Calculated properties

Crystal  Symmetry  Case  Functional  Calculated energy gap [eV]
BaZnSb2  No. 139  lattice fixed to that of BaZnBi2  LDA  0.00